Simulation summary

orthorhombic NbSrNO2 (Ima2), Ge atom occupying a N lattice site (Ge_N), 1 in 6 by HSE06 (remark: doubtful: it includes the strain energy of another functional's geometry) -> substitutional energy 5.66 eV
RbSmSe2 (R-3m) by HSE12 -> net magnetic moment μ 1.25 μ_B/atom
trigonal Zn4Cd2SeTe5 (P3m1), neutral Cd interstitial (Cd_i), 36-atom cell, from the pure elements by PBEsol -> ΔE_f 1.98 eV
tetragonal MgZr3 intermetallic (P4/mmm), neutral missing Zr atom (V_Zr) (next to 12 Zr), 36-atom cell, Mg-rich by PET-MAD-S 1.6 (machine-learned potential) -> ΔE_f 2.30 eV
YZnAl (P-62m) by r2SCAN -> mean density of states in a window of roughly ±0.4 eV centred on E_F 0.408 states/eV per atom
HfNbSn (I4/mmm), (001) surface, 22.7 Å film by PBEsol -> mean density of states in a window of roughly ±0.2 eV centred on E_F 0.523 states/eV per atom
MoSi2-type AlAu2, Mn atom occupying an Al lattice site (Mn_Al), 1 in 9 by PBEsol -> substitutional energy 0.87 eV
tetragonal U2Ir2Ga intermetallic (P4/mbm) by MACE-MPA-0 (machine-learned potential) -> C44 40.38 GPa, maximum zone-centre vibrational frequency of the computational cell 147.1 cm^-1, Voigt-Reuss-Hill Poisson ratio ν_VRH 0.388, longitudinal sound velocity v_l (polycrystalline) 3.562 km s⁻¹, transverse acoustic velocity v_T in polycrystalline form 1.522 km s⁻¹, Debye temperature (elastic) 188.6 K
orthorhombic ordered TiW0.5Mo0.5Se4 (Imm2), As atom occupying a Se lattice site (As_Se) (site 3 of 4), 1 in 16 by PET-OMat-S (machine-learned potential) (remark: doubtful: it includes the strain energy of another functional's geometry) -> substitutional energy 1.78 eV
L12 PtFe3 (Pm-3m), Nb atom occupying a Pt lattice site (Nb_Pt), 1 in 8 by r2SCAN -> substitutional energy 2.09 eV
monoclinic copper zirconium fluoride (CuZrF6) (C2/m), (001) surface plane, 8.3 Å film by PBEsol -> CBM depth below vacuum 7.94 eV
orthorhombic MnCu14Zn intermetallic (Amm2), neutral missing Cu atom (V_Cu) (site 2 of 7), 48-atom cell by r2SCAN -> mean density of states in a window of roughly ±0.4 eV centred on E_F 0.332 states/eV per atom, degree of spin polarisation around E_F -12.86 %, net spin magnetisation per cell 12.69 μ_B, highest spin moment of any atom 3.982 μ_B
orthorhombic Ag2Cu7Al3 intermetallic (Imm2), (010) surface plane, 16.6 Å film by PBEsol -> computed energy gap 0.00 eV
monoclinic Al6NP4As (Pm), neutral antisite P on the As sublattice (P_As), 48-atom cell, from the pure elements by r2SCAN -> ΔE_f -0.42 eV
tetragonal Zr4RuPd intermetallic (P4/mmm), neutral missing Zr atom (V_Zr) (13-fold site), 24-atom cell, from the pure elements by SevenNet-0 (machine-learned potential) -> ΔE_f 2.47 eV
FeRhCu2 (I-4m2) by r2SCAN -> mean density of states in a window of roughly ±0.2 eV centred on E_F 0.479 states/eV per atom, Fermi velocity averaged over the Fermi surface 4.506 10⁵ m/s, degree of spin polarisation around E_F -38.01 %, highest spin moment of any atom 3.304 μ_B
triclinic ordered InAs0.375Sb0.625 (P-1) by MVS -> mean density of states in a window of roughly ±0.4 eV centred on E_F 0.430 states/eV per atom
tetragonal Sc2RuCo intermetallic (P4/mmm) by PBEsol (remark: doubtful) -> Fermi velocity averaged over the Fermi surface 4.011 10⁵ m/s
monoclinic ordered WSe0.5Te1.5 (P2_1/m) by LDA -> harmonic mean of the directional hole effective masses 1.611 m_0
η-Ni2Ti4O by PBEsol+DMFT -> largest persistent d-electron local moment in the paramagnet 0.352 μ_B, maximum instantaneous local moment of a d shell 1.659 μ_B
tetragonal yttrium palladium silicide (YPd5Si) (P4/mmm), neutral missing Si atom (V_Si), 28-atom cell, from the pure elements by r2SCAN-L (remark: doubtful: it includes the strain energy of another functional's geometry) -> ΔE_f 3.38 eV
monoclinic scandium tin telluride (Sc5SnTe5) (C2/m), (100) surface plane, 18.4 Å film by HSE12s -> computed energy gap 0.00 eV
B20 PtAl (P213), Ir substituting for Pt, 1 in 16 by HSE06 -> substitutional energy 0.77 eV
Mg2AuIn (P4/mmm), Cu substituting for Mg, 1 in 16 by MS-B86bl -> mean density of states in a window of roughly ±0.4 eV centred on E_F 0.332 states/eV per atom